First-principles data

Crystal	Case	Theory	Remark	Harmonic frequency ω [cm⁻¹]
α-cristobalite SiO2(101) with a single-silanol density of 4.9 nm⁻²	loss peak (mostly the O-H stretch of weakly hydrogen-bonded OH bonded to Si) in the infrared difference spectrum (after less before, reacting groups only, field normal to the surface, 20 cm-1 line width) of the step O-SiMe3* + Sn(NMe2)4 → O-Sn(NMe2)3* + SiMe3(NMe2) (earlier: SiMe3(NMe2) binds at O-H and loses NMe2 as HNMe2), 1.6 nm² cell	r2SCAN+rVV10	such values missed their lab check in r2SCAN+rVV10; the product may have lower forms	3695